Computed values

| Formula | Space group | Theory | Calculated band gap [eV] |
|---|---|---|---|
| TaRuO$_5$ | P2/c | r2SCAN+rVV10 | 0.45 |
| TaMnO$_4$ | I4$_1$md | DFT (r2SCAN) | 1.00 |
| Cu$_2$Nb$_2$B | Cmcm | DFT (r2SCAN) | 0.00 |
| TiSr$_2$SiO$_6$ | Fm-3m | DFT (r2SCAN) | 2.77 |